At the r²SCAN+SOC level, Ag substituting for Mg (AgMg) in Cu3MgS2Se2 [P3m1] (1 in 4) shows an average DOS within approximately ±0.4 eV of the Fermi level of 0.642 states/eV per atom.
According to DFT (PBEsol), a neutral B interstitial in orthorhombic PtSi [Pnma] (32-atom cell) has an average DOS within approximately ±0.4 eV of the Fermi level of 0.276 states/eV per atom.
At the DFT (PBE) level, Mn6NdGe6 [P6/mmm] shows an average DOS within approximately ±0.4 eV of the Fermi level of 0.893 states/eV per atom, a spin polarisation near the Fermi level of 37.55 % and a largest on-site spin moment of 2.785 Bohr magnetons.
At the DFT-LDA level, MoWSi4 [Pmmn] shows an average DOS within approximately ±0.4 eV of the Fermi level of 0.130 states/eV per atom.
At the r2SCAN meta-GGA level, PdPt3Si2 [C222] shows an average DOS within approximately ±0.4 eV of the Fermi level of 0.286 states/eV per atom.
According to r²SCAN+rVV10, a neutral vacant Si site (VSi) (site 3 of 4) in TaTiSi4 [Amm2] (30-atom cell) has an average DOS within approximately ±0.4 eV of the Fermi level of 0.297 states/eV per atom.
At the DFT (PBEsol) level, Pd substituting for Ni (PdNi) (site 1 of 3) in Ni3Pt [R-3m] (4.17% Pd) shows an average DOS within approximately ±0.4 eV of the Fermi level of 1.448 states/eV per atom, a spin polarisation near the Fermi level of -64.14 %, a total magnetic moment per cell of 18.25 Bohr magnetons and a largest on-site spin moment of 0.776 Bohr magnetons.
At the DFT (PBEsol) level, a neutral La vacancy in LaCu2Ge2 [I4/mmm] (25-atom cell) shows an average DOS within approximately ±0.4 eV of the Fermi level of 0.345 states/eV per atom.
According to LAK, N substituting for O (6-fold site) in Sr2HfRuO6 [I4/m] (16.7% N) has an average DOS within approximately ±0.4 eV of the Fermi level of 0.080 states/eV per atom, a spin polarisation near the Fermi level of 16.90 %, a total magnetic moment per cell of 2.998 Bohr magnetons and a largest on-site spin moment of 1.772 Bohr magnetons.
According to r2SCAN meta-GGA, B substituting for C (BC) in NbTiC2 [R-3m] (12.5% B) has an average DOS within approximately ±0.4 eV of the Fermi level of 0.289 states/eV per atom.
According to r2SCAN meta-GGA, a neutral Au vacancy (8-fold site) in La2Pd5Au5 [P-3m1] (36-atom cell) has an average DOS within approximately ±0.4 eV of the Fermi level of 0.405 states/eV per atom.
At the DFT (PBEsol) level, L1₂-ordered Pt3Ag shows an average DOS within approximately ±0.4 eV of the Fermi level of 0.913 states/eV per atom.
According to DFT (PBE), NbTaC [P3m1] has an average DOS within approximately ±0.4 eV of the Fermi level of 0.381 states/eV per atom.
At the DFT (PBE) level, a neutral vacant Si site (VSi) in CaF2-type CoSi2 (24-atom cell) shows an average DOS within approximately ±0.4 eV of the Fermi level of 0.453 states/eV per atom.
At the WC level, MoWC2 [Pmm2] shows an average DOS within approximately ±0.4 eV of the Fermi level of 0.192 states/eV per atom.
At the DFT (PBE) level, a neutral C antisite on the Si site (CSi) (next to 4 Ge) in Si3CGe2 [I-4m2] (30-atom cell) shows an average DOS within approximately ±0.4 eV of the Fermi level of 0.117 states/eV per atom.